Calculated properties

Compound & Symmetry & System & experimental value & Method & Remark & Result \\
\hline
Ca3 H4 O8 Si2 V2 & I41/acd, tetragonal & - & - & DFT-r2SCAN & - & formation enthalpy -2.33 eV atom⁻¹ \\
LuTa4Re3Os2 & P4/mmm & (001) surface & - & DFT-r2SCAN & - & specific surface energy 2.23 J m⁻² \\
(101) Ba2 Ge1 Pd1 surface & P21/m, monoclinic & - & - & DFT-PBEsol & - & vacuum work function 2.38 eV \\
BaGaAsO & Cmcm & - & - & DFT-HSE06 & - & calculated lowest direct bandgap 0.88 eV; calculated band gap in the presence of spin-orbit coupling 0.87 eV \\
Re4 S3 Te5 & R3m, rhombohedral & - & - & r2SCAN+rVV10 & - & calculated lowest direct bandgap 0.59 eV \\
ZnIn2TiO6 & R3 & - & - & DFT-r2SCAN & - & volume 11.5 Å^3/atom \\
(100) As24 Ga16 Ge3 Hg5 surface & Pmm2, orthorhombic & - & - & DFT-r2SCAN & - & specific surface energy 0.58 J m⁻² \\
(110) Ag3 Ge2 P6 Si3 surface & I-43m, cubic & - & - & DFT-r2SCAN & - & vacuum work function 4.60 eV \\
(0001) Dy1 Ge1 Se3 surface & R-3, rhombohedral & - & - & r2SCAN+rVV10 & 4f levels left out & ionization potential 6.53 eV \\
Li5IrPd4In6 & F-43m & (110) surface & - & DFT-r2SCAN & on (110), C next to Li, H to Ir and Li & E_a(CH4(g) dissociative adsorption, r2SCAN) 1.46 eV; r2SCAN CH4* dissociation barrier 1.68 eV; r2SCAN saddle-point energy for CH4 dissociation 1.46 eV \\
Hf2 Li4 N5 Sc1 & P21/m, monoclinic & - & - & DFT-r2SCAN & - & total magnetic moment per atom 0.00 μB per atom \\
3R-CuGaO2 & - & ion: O, by: vacancy, directions: 1 & - & a learned potential (on structures that it relaxed and DFT didn't) & - & MLIP migration energy for vacancy-mediated O diffusion along the most favorable pathway 0.82 eV \\
As1 Os1 S1 & P21, monoclinic & - & - & DFT-r2SCAN & - & formation enthalpy -0.29 eV atom⁻¹ \\
Sb2AsS2 & C2/m & (20-1) surface & - & r2SCAN+rVV10 & - & electron affinity at the semilocal level 4.02 eV; ionisation potential from a semi-local functional 4.15 eV \\
Sc3Ge6SbTe12 & P-1 & - & - & a fit to the RPA's screening (on r2SCAN's bands) & - & range-separation parameter μ 1.18 Å⁻¹ \\
Pt3 Sc2 Y3 & P63/mcm, hexagonal & - & - & DFT-r2SCAN & - & total magnetic moment per atom 0.00 μB per atom \\
As2 Ca3 Cd1 Se2 Zn1 & R3m, rhombohedral & - & - & DD-RSH-CAM with spin-orbit coupling & - & calculated DD-RSH-CAM direct–fundamental gap difference E_g,dir − E_g 0.00 eV \\
C2 Ni1 Ra1 & P4122, tetragonal & - & - & r2SCAN+rVV10 & - & density ρ 5.68 g cm⁻³; energy relative to competing phases 75 meV atom⁻¹; crystal binding energy relative to isolated atoms 5.49 eV atom⁻¹ \\
Cs1 In1 S2 & I4/mcm, tetragonal & - & - & r2SCAN+rVV10 & - & total magnetic moment per atom 0.00 μB per atom \\
CaSiAs2 & I-42d & - & - & DFT-HSE06 & - & hole Fermi surface complexity factor (HSE06) 1.2; HSE06 hole effective mass along the lightest direction 0.18 mₑ; m_h* in the heaviest direction (HSE06) 0.54 mₑ; minimum vertical separation between the two highest valence bands near the VBM (HSE06) 1.24 eV; assured hole complexity factor calculated with the HSE06 hybrid functional 1.2; assured DOS mass m_d* for holes from HSE06 0.36 mₑ \\
Cl4 Zr1 & P21212, orthorhombic & - & Cl4 Zr1 (P2/c): cohesive energy 4.28 eV per atom (heats of formation); Cl4 Zr1 (monoclinic, P2/c): density 2.803 g/cm³ (288 K) & r2SCAN+rVV10 & - & density ρ 2.90 g cm⁻³; energy relative to competing phases 16 meV atom⁻¹; crystal binding energy relative to isolated atoms 4.39 eV atom⁻¹ \\
Se1 Si1 & C2/m, monoclinic & - & - & vdW-DF-cx & - & density ρ 3.54 g cm⁻³; energy relative to competing phases 57 meV atom⁻¹ \\
Ca4Bi2O & I-42d & - & - & DFT-r2SCAN & - & bulk modulus 30 GPa \\
Hg1 In1 K1 Rb2 S3 Te1 & P21/c, monoclinic & - & - & DFT-r2SCAN & - & total magnetic moment per atom 0.00 μB per atom \\